Simulation summary

Li1 S2 Sm1 in R-3m, [0001]–[11-20] shear strain: +3.38% by GGA-PBEsol => lowest optical phonon at the zone centre (negative if imaginary) 140.9 cm⁻¹
Au1 Cu2 Hf3 in P4/mmm by vdW-DF-cx => density of states within about 0.2 eV of the Fermi level 1.147 states/eV per atom
Al2 As5 Ga2 In1 in I-4m2, under uniaxial strain of +1.5% in the [110] direction by r²SCAN (remark: without LO-TO splitting) => highest zone-center phonon 380 cm-1
Au4 Cu2 Hf1 Zn4 Zr1 in C2/m by GGA-PBEsol => transverse speed of sound in a polycrystal 1.379 km/s, elastic Debye temperature 185.1 K
Br1 I5 P3 Rh3 in P31m by rVV10 => formation energy -0.5 eV/atom
ZnTl2SnAs4 in I-42m by r²SCAN => lowest optical phonon at the zone centre (negative if imaginary) 41.06 cm⁻¹
Cs2KInCl6 in R-3 by PET-OMAD-S (machine-learned potential) (remark: doubtful: the cell is unstable against strain in DFT) => elastic constant C11 21.36 GPa, elastic constant C12 19.83 GPa, elastic constant C13 13.55 GPa, elastic constant C33 22.52 GPa, elastic constant C44 -0.61 GPa
TiMoRu3Ni3 in P4mm by GGA-PBEsol => formation energy -0.2 eV/atom
C4 Nb2 Ta1 Ti1 in P3m1 by PET-OMat-S (machine-learned potential) (remark: doubtful: the cell is unstable against strain in DFT) => elastic constant C11 241.7 GPa, elastic constant C12 308.3 GPa, elastic constant C13 83.43 GPa, elastic constant C33 281.4 GPa, elastic constant C44 95.02 GPa
Mg2Rh2Ge in C2/m by GGA-PBEsol => volume 17 Å³/atom
Cr1 Cu1 Te4 in P2/m, ε_biax = -1.5% in the (100) plane by PBEsol+DMFT => largest lasting moment of a d shell in the paramagnet 3.324 μB, largest instantaneous moment of a d shell 3.549 μB
As1 Li2 O8 P1 Sr2 in Amm2 by DD-RSH-CAM+SOC => calculated smallest direct gap 8.263 eV
Mo3S3Se2Te in P3m1, +0.8% uniaxial strain along [1-100] by rVV10 => volume 21 Å³/atom
Cu3 Ge1 Y1 in P4mm, with the lattice vectors of YPt3Ge by GGA-PBEsol => resistivity at 300 K 61 μΩ cm
Nb2 Si6 Ta1 in C222 by GGA-PBEsol => density of states within about 0.2 eV of the Fermi level 0.381 states/eV per atom, shear modulus (Hill average) 150.6 GPa, Young's modulus (Hill average) 357.8 GPa, Poisson's ratio (Hill average) 0.188, longitudinal speed of sound in a polycrystal 7.546 km/s, transverse speed of sound in a polycrystal 4.679 km/s
Mg3 Se5 Zn2 in C2/m by r²SCANh => calculated band gap 1.4 eV
As4 In5 Sb1 in I-4, [001]–[110] shear strain: +3.6% by HSE => energy relative to the unstrained cell 5.003 meV/atom, shear stress 1.454 GPa
CoGa2 in P4/mmm, -1% biaxial strain in the (110) plane by HSE => calculated band gap 0.0 eV
C1 Fe2 Si2 Y2 in C2/m, 1.5 GPa by HISS => density of states within about 0.2 eV of the Fermi level 0.247 states/eV per atom
CdMg3S2Te2 in Pm, -0.75% biaxial strain in the (001) plane by rVV10 => calculated smallest direct gap 0.778 eV
ErPtP in F-43m by GGA-PBEsol (remark: without LO-TO splitting) => highest zone-center phonon 184 cm-1
hcp Au by r²SCAN => density of states within about 0.2 eV of the Fermi level 0.284 states/eV per atom, mean Fermi velocity 13.40 10⁵ m/s
Cd3 S2 Te2 Zn1 in P3m1 by r²SCAN => hole mass (harmonic mean over directions) 0.319 m_e
CdMg4S2Se3 in R3m by r²SCAN => lattice constant a 4.155 Å, lattice constant c 50.82 Å, density 3.347 g/cm³, mean distance to the nearest neighbour 2.507 Å
B2 Ba1 O6 Ti1 in R-3, with the lattice vectors of BaB2HfO6 by mBJ => calculated smallest direct gap 3.139 eV
Mg2 Sc1 Y3 in P4/mmm, under uniaxial strain of -1.5% in the [100] direction by r²SCAN => lattice constant c 12.40 Å, density 3.539 g/cm³, mean distance to the nearest neighbour 3.321 Å, shortest distance from Y to its first shell of neighbours 3.310 Å, longest distance from Y to its first shell of neighbours 4.244 Å, mean transverse strain 0.590 %
Mn5 Mo1 in C2/m by vdW-DF-cx => density of states within about 0.2 eV of the Fermi level 1.429 states/eV per atom, spin polarisation near the Fermi level 35.40 %, largest spin moment on one atom 1.484 μB
Mg1 Pb4 S5 in R-3m by r²SCAN => calculated band gap 0.6 eV
Al3 As1 N1 P1 in P3m1 by MACE-MPA-0 (machine-learned potential) => elastic constant C44 33.76 GPa, Poisson's ratio (Hill average) 0.343, Vickers hardness (empirical estimate) 5.081 GPa, longitudinal speed of sound in a polycrystal 6.710 km/s, transverse speed of sound in a polycrystal 3.278 km/s, elastic Debye temperature 420.2 K
F6 Mg1 Sn1 in P312 by r²SCAN+D3(BJ) (remark: doubtful) => hole mass (harmonic mean over directions) 3.528 m_e
MoSeTe in P-3m1 by optB88-vdW => density of states within about 0.2 eV of the Fermi level 0.526 states/eV per atom
Cd2MgSe2Te in P3m1 by GGA-PBEsol => formation energy -0.7 eV/atom